Zr2Sn (space group I4/mmm) | DFT-PBEsol | elastic constant C13: 82.93 GPa | elastic constant C33: 141.1 GPa | elastic constant C44: 73.44 GPa | Poisson's ratio (Hill average): 0.315
LiPZn (space group #186) | DFT-PBEsol | elastic constant C13: 26.06 GPa | elastic constant C33: 136.0 GPa | elastic constant C44: 48.16 GPa | Poisson's ratio (Hill average): 0.230 | longitudinal speed of sound in a polycrystal: 5.931 km/s | transverse speed of sound in a polycrystal: 3.512 km/s
CdO₄Sc₂ (space group #160) | DFT-PBEsol | elastic constant C13: 101.7 GPa | elastic constant C33: 239.2 GPa | elastic constant C44: 20.64 GPa | Poisson's ratio (Hill average): 0.395 | longitudinal speed of sound in a polycrystal: 6.413 km/s | transverse speed of sound in a polycrystal: 2.670 km/s
NPSe (space group #145) | DFT-PBEsol | elastic constant C13: 25.89 GPa | elastic constant C33: 105.8 GPa | elastic constant C44: 33.62 GPa | Poisson's ratio (Hill average): 0.231 | longitudinal speed of sound in a polycrystal: 4.737 km/s | transverse speed of sound in a polycrystal: 2.803 km/s
CsBrCl2 (space group R-3m) | DFT-PBEsol | elastic constant C13: 3.14 GPa | elastic constant C33: 35.95 GPa | elastic constant C44: 4.39 GPa | Poisson's ratio (Hill average): 0.281 | longitudinal speed of sound in a polycrystal: 2.372 km/s | transverse speed of sound in a polycrystal: 1.309 km/s
Cl₆IrK₂Li (space group #87) | DFT-r2SCAN | elastic constant C13: 21.94 GPa | elastic constant C33: 37.01 GPa | elastic constant C44: 8.89 GPa | Poisson's ratio (Hill average): 0.334 | longitudinal speed of sound in a polycrystal: 3.490 km/s | transverse speed of sound in a polycrystal: 1.742 km/s
Fr₂H₄Zn (space group #139) | DFT-PBEsol | elastic constant C13: 7.55 GPa | elastic constant C33: 24.96 GPa | elastic constant C44: 8.68 GPa | Poisson's ratio (Hill average): 0.185 | longitudinal speed of sound in a polycrystal: 2.253 km/s | transverse speed of sound in a polycrystal: 1.400 km/s
Ag₂PtZn (space group #187) | DFT-PBEsol | elastic constant C13: 102.8 GPa | elastic constant C33: 241.9 GPa | elastic constant C44: 35.70 GPa | Drude plasma energy (mean over directions): 7.040 eV | Drude plasma energy (in the basal plane): 7.719 eV | Drude plasma energy (along c): 5.433 eV
LuZr₃ (space group #187) | DFT-HSE06 | elastic constant C13: 44.23 GPa | elastic constant C33: 140.5 GPa | elastic constant C44: 46.40 GPa | Poisson's ratio (Hill average): 0.242 | longitudinal speed of sound in a polycrystal: 4.415 km/s | transverse speed of sound in a polycrystal: 2.575 km/s
Al₂AsInP₂ (space group #156) | DFT-PBEsol | elastic constant C13: 41.00 GPa | elastic constant C33: 143.3 GPa | elastic constant C44: 33.38 GPa | Poisson's ratio (Hill average): 0.281 | Vickers hardness (empirical estimate): 5.775 GPa | longitudinal speed of sound in a polycrystal: 5.822 km/s
AsBeRb (space group #187) | DFT-PBEsol | elastic constant C13: 7.43 GPa | elastic constant C33: 72.07 GPa | elastic constant C44: 18.17 GPa | Poisson's ratio (Hill average): 0.204 | longitudinal speed of sound in a polycrystal: 4.522 km/s | transverse speed of sound in a polycrystal: 2.757 km/s
ordered Ga₀.₂Al₀.₈Sb (space group #119) | DFT-PBEsol | elastic constant C13: 39.73 GPa | elastic constant C33: 80.42 GPa | elastic constant C44: 37.32 GPa | Poisson's ratio (Hill average): 0.267 | Vickers hardness (empirical estimate): 4.449 GPa | longitudinal speed of sound in a polycrystal: 4.541 km/s